Simulation summary

compound & space group & case & theory & remark & E$_{f}$ [eV atom⁻¹] \\
\hline
TaNb3As2P2 & Pmm2 & - & PBEsol & - & -0.88 \\
Hf2ZrCBN & Pm & 1 + 1 superlattice & PBEsol & - & -1.22 \\
Al$_{4}$GaInP$_{2}$As$_{4}$ & Pmm2, no. 25 & (2,2) superlattice & PBE+D3 & doubtful: it includes the strain energy of another functional's geometry & -0.45 \\
trigonal Ag2 Ga2 S1 Se1 Te2 & P3m1 & superlattice period 2 + 2 & PET-OMat-S (machine-learned potential) & - & -0.14 \\
CdMg$_{3}$Se$_{2}$S$_{2}$ & Pm & superlattice with 2/2 periodicity & PBE+D3(BJ) & doubtful: it includes the strain energy of another functional's geometry & -1.18 \\
Sc$_{2}$TaNbO$_{8}$ & P2 & superlattice with 1/1 periodicity & MACE-MPA-0 (machine-learned potential) & - & -3.28 \\
HfSSe & C2/m & - & rev-vdW-DF2 & - & -1.53 \\
TlGaSeTe & - & sheet & LDA & doubtful: it includes the strain energy of another functional's geometry & -0.14 \\
Fe$_{2}$Co$_{2}$PdPtNi$_{2}$ & R3m & superlattice with 1/1 periodicity & PET-OMat-S (machine-learned potential) & - & 0.03 \\
MnNi3Al2Zn2 & P4/mmm & 4 + 4 superlattice & PBEsol & - & -0.37 \\
Cs$_{4}$PdPtC$_{4}$ & P-3m1 & superlattice with 1/1 periodicity & r²SCAN & - & -0.16 \\
AuInSe$_{2}$ & - & 2D sheet & r²SCAN+D3(BJ) & doubtful: it includes the strain energy of another functional's geometry & -0.24 \\
Ru2Cu & P-3m1 & - & revPBE & doubtful: it includes the strain energy of another functional's geometry & 0.22 \\
HfZrPd2Sn2 & P-4m2 & 2 + 2 superlattice & PBEsol & - & -0.80 \\
Cd$_{4}$Zn$_{2}$Se$_{3}$S$_{3}$ & Pm & superlattice with 1/1 periodicity & PBEsol & - & -0.61 \\
In$_{4}$AlGaSb$_{6}$ & P3m1 & superlattice with 1/1 periodicity & PET-OMat-S (machine-learned potential) & - & -0.11 \\
TiMoSeS & P3m1 & - & r²SCAN & - & -0.79 \\
NaInI$_{4}$ & P3m1 & - & LDA & doubtful: it includes the strain energy of another functional's geometry & -0.90 \\
ZrTi$_{2}$VGe$_{4}$ & Pmmm & - & PBE & - & -0.39 \\
TiVCrN$_{3}$ & P-3m1 & - & PET-OMat-S (machine-learned potential) & - & -1.08 \\
NiPd & P-6m2 & 3 + 3 superlattice & PET-OMat-S (machine-learned potential) & - & 0.09 \\
Mo$_{4}$SeTe$_{7}$ & Pm & - & PBE & doubtful: it includes the strain energy of another functional's geometry & -0.32 \\
MnCoAs$_{2}$P$_{2}$ & P2 & superlattice with 2/2 periodicity & PBEsol & - & -0.45 \\
Hf$_{2}$Ti$_{2}$CN & P2 & superlattice with 2/2 periodicity & r²SCAN & doubtful: it includes the strain energy of another functional's geometry & -1.06 \\
HfZrSnSiO$_{8}$ & Pmm2 & superlattice with 2/2 periodicity & revTPSS & doubtful: it includes the strain energy of another functional's geometry & -2.73 \\
MgZnSn$_{2}$O$_{6}$ & Pm & superlattice with 1/1 periodicity & PBE & doubtful: it includes the strain energy of another functional's geometry & -1.62 \\
AlInPBr & Pm & 2 + 2 superlattice & revTPSS & doubtful: it includes the strain energy of another functional's geometry & -0.22 \\
WMoS$_{4}$ & P-6m2 & - & PBE+D3(BJ) & - & -0.98 \\
Sc2Ag4MgAl & P4/nmm & 2 + 2 superlattice & PET-OMAD-S (machine-learned potential) & - & -0.33 \\
PdIrCo$_{4}$Pt$_{2}$ & P2/m & superlattice with 1/1 periodicity & PBE & doubtful: it includes the strain energy of another functional's geometry & 0.04 \\
TaWCN & Pmm2 & - & PET-OMAD-S (machine-learned potential) & - & -0.75 \\
Co$_{2}$Ni$_{2}$SiGe$_{3}$ & P1 & superlattice with 2/2 periodicity & LDA & doubtful: it includes the strain energy of another functional's geometry & -0.41 \\